DFT results

one Sr atom on suspended single-layer h-BN with a 21.8° tilt GB made of 5-7 rings, B-B bonded, deposited from above, final relaxed position, 96 atoms in the periodic sheet by HSE06+rVV10 on r²SCAN+rVV10 geometries (remark: the cell has a second, opposite boundary) => HOMO energy relative to the vacuum level on the atom's side -3.41 eV, lowest unoccupied level relative to vacuum on the atom side -2.33 eV
single Hf atom on freestanding 1H-phase MoSe2 monolayer with two Se vacancies on opposite faces at nearest sites, adsorption site, 79-atom periodic sheet by HSE06+rVV10 on r²SCAN+rVV10 geometries => HOMO energy relative to the vacuum level on the atom's side -5.40 eV, lowest unoccupied level relative to vacuum on the atom side -3.85 eV
single W adatom on a free-standing pristine 1H-MoSe2 monolayer, adsorption site, 81-atom periodic sheet by r²SCAN+rVV10 => HOMO energy relative to the vacuum level on the atom's side -4.73 eV, lowest unoccupied level relative to vacuum on the atom side -4.10 eV
one Sn atom on free-standing monolayer 1H-MoSe2 with a vacancy of one Mo and all its six Se neighbours, where it lands, in a periodic sheet of 74 atoms by r²SCAN+rVV10 => HOMO energy relative to the vacuum level on the atom's side -5.49 eV, lowest unoccupied level relative to vacuum on the atom side -5.04 eV
isolated Ta atom on suspended single-layer h-BN containing a V_B, strained 6% biaxially in tension, adsorption site, 71-atom periodic sheet by HSE06+rVV10 on r²SCAN+rVV10 geometries => HOMO energy relative to the vacuum level on the atom's side -3.89 eV, lowest unoccupied level relative to vacuum on the atom side -1.84 eV
Au adatom on free-standing h-BN monolayer containing a four-atom nanopore (one N and its three nearest neighbours) with one H attached to each of its 6 rim atoms, adsorption site, 74-atom periodic sheet by r²SCAN+rVV10 => HOMO energy relative to the vacuum level on the atom's side -5.59 eV, lowest unoccupied level relative to vacuum on the atom side -4.22 eV
single In atom on free-standing monolayer 1H-WSe2 with a V_WSe6 vacancy complex (one W and its six Se neighbours missing), adsorption site, 74-atom periodic sheet by HSE06+rVV10 on r²SCAN+rVV10 geometries => HOMO energy relative to the vacuum level on the atom's side -5.52 eV, lowest unoccupied level relative to vacuum on the atom side -4.96 eV
isolated Li atom on defective free-standing ML 1T-ZrS2 (one V_S, upper S sublayer), deposited from above, final relaxed position, 47 atoms in the periodic sheet by r²SCAN+rVV10 (remark: the spin state depends on the k-mesh) => HOMO energy relative to the vacuum level on the atom's side -4.80 eV, lowest unoccupied level relative to vacuum on the atom side -4.71 eV
one Re atom on free-standing monolayer h-BN with a single B vacancy whose 3 rim atoms are replaced by O, where it lands, in a periodic sheet of 71 atoms by HSE06+rVV10 on r²SCAN+rVV10 geometries => HOMO energy relative to the vacuum level on the atom's side -4.40 eV, lowest unoccupied level relative to vacuum on the atom side -1.89 eV
isolated Y atom on suspended single-layer h-BN with a V_B defect whose 3 nearest-neighbour atoms are replaced by O, adsorption site, 71-atom periodic sheet by HSE06+rVV10 on r²SCAN+rVV10 geometries => HOMO energy relative to the vacuum level on the atom's side -3.33 eV, lowest unoccupied level relative to vacuum on the atom side -1.80 eV
free-standing monolayer h-BN with a single B vacancy, 71 atoms per periodic cell of the layer by HSE06+rVV10 on r²SCAN+rVV10 geometries => highest occupied eigenvalue aligned to the vacuum level -6.62 eV, LUMO level (vacuum level = 0) -4.47 eV
one Mo atom on free-standing monolayer 1H-MoS2 with a vacancy of one Mo and three of its S neighbours (cut from the upper face), where it lands from above, in a periodic sheet of 77 atoms by HSE06+rVV10 on r²SCAN+rVV10 geometries => HOMO energy relative to the vacuum level on the atom's side -6.10 eV, lowest unoccupied level relative to vacuum on the atom side -5.00 eV